Calculated properties

The (100) facet of NbZnGa (space group P4/nmm) (film 5.5 angstroms in thickness) was studied in HSE06, where its calculated electronic band gap equals 0.00 eV. Within HSE06+D3(BJ), P_S (site 4 of 6) in ZrSn₃S₆Se₂ (space group P3m1) (on 1 of 18 sublattice sites) is found to have a calculated widest gap in the density of states around EF of 0.692 eV, a calculated E_LUMO − E_HOMO of 0.692 eV, a cell spin magnetic moment of 1 μ_B and a maximum atom-resolved spin moment of 0.440 μ_B.